DFT results

PBE0-D3(BJ)/SMD//B3LYP-D4 with no outer waters run on aqueous conversion of [Fe(C6H12NO4)(H2O)2]²⁺ (distorted octahedral, sextet, ligand bound by 2 alcohol OH, 1 amine N and 1 carboxyl O, protonated at coordinated alcohol O ×2) to [Fe(C6H13NO4)(OH)(H2O)4]²⁺ (octahedral, sextet, ligand bound by 1 carboxyl O, protonated at alcohol O ×2 and amine N), balanced by liquid water; ligand, in any protonation state: bicinate (remark: not checked against measurements) finished: standard ΔG at 25 °C = 8.2 kJ/mol
LC-ωPBE-D3(BJ)/SMD//B3LYP-D4 with no outer waters run on aqueous conversion of [WO2(C6H4O2)2]²⁻ (distorted octahedral, singlet, ligand bound by 4 phenolic O) to [WO2(C6H4O2)(C6H5O2)(OH)]²⁻ (octahedral, singlet, ligand bound by 3 phenolic O, protonated at phenolic O), balanced by liquid water; ligand, in any protonation state: catecholate (remark: not checked against measurements) finished: standard ΔG at 25 °C = 22.3 kJ/mol
ωB97M-V/SMD//B3LYP-D4 with no outer waters run on aqueous conversion of [La(SO4)(H2O)8]⁺ (capped square antiprismatic, singlet, ligand bound by 1 sulfuryl O) to [La(SO4)(H2O)7]⁺ (capped square antiprismatic, singlet, ligand bound by 2 sulfuryl O), balanced by liquid water; ligand, in any protonation state: sulfate (remark: not checked against measurements) finished: standard ΔG at 25 °C = -17.1 kJ/mol
PBE0-D3(BJ)/SMD//B3LYP-D4 with no outer waters run on aqueous conversion of [Ru(HO2)2(H2O)4]²⁺ (octahedral, triplet, ligand bound by 2 O, protonated at O ×2) to [Ru(HO2)2(H2O)4]²⁺ (octahedral, singlet, ligand bound by 2 O, protonated at O ×2), ligand, in any protonation state: peroxide (remark: not checked against measurements; a ligand is largely a radical, so the oxidation state is only formal) finished: standard ΔG at 25 °C = -13.3 kJ/mol
LC-ωPBE-D3(BJ)/SMD//B3LYP-D4 with no outer waters run on aqueous conversion of [Co(C6H18N4)(H2O)2]²⁺ (octahedral, quartet, ligand bound by 4 amine N) to [Co(C6H18N4)(H2O)]²⁺ (trigonal bipyramidal, quartet, ligand bound by 4 amine N), balanced by liquid water; ligand, in any protonation state: triethylenetetramine (remark: not checked against measurements) finished: standard ΔG at 25 °C = -3.3 kJ/mol
PBE0-D3(BJ)/SMD//B3LYP-D4 with no outer waters run on the aqueous conversion of [Ce(C3H6NO2)(H2O)7]²⁺ (capped square antiprismatic, doublet, ligand bound by 1 amine N and 1 carboxyl O) to [Ce(C3H6NO2)(H2O)7]²⁺ (dodecahedral, doublet, ligand bound by 1 carboxyl O), ligand, in any protonation state: L-alaninate (remark: not checked against measurements) finished: standard ΔG at 25 °C = 7.5 kJ/mol
ωB97M-V/SMD//B3LYP-D4 with no outer waters run on aqueous conversion of [Ca(C6H6O7)(H2O)5] (dodecahedral, singlet, ligand bound by 1 alcohol OH and 2 carboxyl O, protonated at carboxyl O and coordinated alcohol O) to [Ca(C6H6O7)(H2O)6] (capped octahedral, singlet, ligand bound by 1 carboxyl O, protonated at alcohol O and carboxyl O), balanced by liquid water; ligand, in any protonation state: citrate (remark: not checked against measurements) finished: standard ΔG at 25 °C = 17.3 kJ/mol
PBE0-D3(BJ)/SMD//B3LYP-D4 with no outer waters run on aqueous conversion of [La(C3H3O4)(H2O)8]²⁺ (tricapped trigonal prismatic, singlet, ligand bound by 1 carboxyl O, protonated at carboxyl O) to [La(C3H3O4)(H2O)7]²⁺ (capped square antiprismatic, singlet, ligand bound by 2 carboxyl O, protonated at carboxyl O), balanced by liquid water; ligand, in any protonation state: malonate (remark: not checked against measurements) finished: standard ΔG at 25 °C = -5.8 kJ/mol